Within LDA, AuFeInZr in P4mm, tetragonal is found to have a density of states within about 0.2 eV of the Fermi level of 0.585 states/eV per atom, a mean Fermi velocity of 3.418 10⁵ m/s, a spin polarisation near the Fermi level of -3.26 % and a largest spin moment on one atom of 1.415 μB. Gd2GeSi in Amm2, orthorhombic (-1.6% (001) biaxial strain) was studied in PBEsol, where its density of states within about 0.2 eV of the Fermi level equals 0.646 states/eV per atom, its mean Fermi velocity equals 3.443 10⁵ m/s, its spin polarisation near the Fermi level equals -23.02 %, its largest spin moment on one atom equals 6.895 μB, its energy relative to the unstrained cell equals 7.336 meV/atom and its mean in-plane stress, positive in tension equals -3.249 GPa. Within PBE, AuMn2NiSb2 in R3m, rhombohedral is found to have a calculated band gap of 0.00 eV. Cs2MnSnTe4 in Fddd, orthorhombic (+1.2% [010] uniaxial strain) was studied in PBE, where its hole mass (harmonic mean over directions) equals 0.374 m_e, its largest spin moment on one atom equals 4.187 μB, its energy relative to the unstrained cell equals 0.141 meV/atom and its uniaxial stress, positive in tension equals 0.106 GPa. Within PBEsol, Fe2P-type BaCl2 (remark: without LO-TO splitting) is found to have a highest zone-center phonon of 220 cm⁻¹. CGe7 in C2/m, monoclinic (+1.5% (001) biaxial strain) was studied in PBEsol, where its volume equals 20.3 Å³ per atom. Within WC, NVW in P4/nmm, tetragonal is found to have a formation energy of -0.46 eV per atom. Within PBE, Ti3Zn in Pmm2, orthorhombic (+1.5% (001) biaxial strain) is found to have a density of states within about 0.2 eV of the Fermi level of 1.119 states/eV per atom, a mean Fermi velocity of 1.391 10⁵ m/s, an energy relative to the unstrained cell of 3.580 meV/atom and a mean in-plane stress, positive in tension of 2.751 GPa.